First-principles data

crystal	system	method	remark	result
cubic CdTe	substitutional F impurity at the Te site, total spin moment of 1 μB in the 0 charge state and 0 μB in the -1 charge state	HISS	one charge is never the lowest (negative U); it has rearranged away from the named sites; one vibration describes it poorly; such barriers missed their lab check, and real ones can be far lower	classical capture barrier from the configuration-coordinate curves (electron capture at charge 0) 0.03 eV; Marcus capture barrier (electron capture at charge 0) 0.01 eV; Marcus capture barrier (hole capture at charge -1) 0.05 eV
SiO₂(101) (α-cristobalite, 4.9 single silanols/nm²)	reaction O-H* + O-Sn(NMe2)3* → (O)2Sn(NMe2)2* + HNMe2 (later ligand exchange; following O-H* + Sn(NMe2)4 → O-Sn(NMe2)3* + HNMe2; the grafted Sn is bonded to one O of the surface), 1.63 nm² supercell	r2SCAN+rVV10	the saddle covers only a later part of the step; charges from the smooth valence density	Bader charge of the reacting O atom at the transition state -1.55 e; Bader charge of the reacting H atom at the transition state 0.56 e; Bader charge of the reacting Sn atom at the transition state 2.22 e; Bader charge of the reacting N atom at the transition state -1.26 e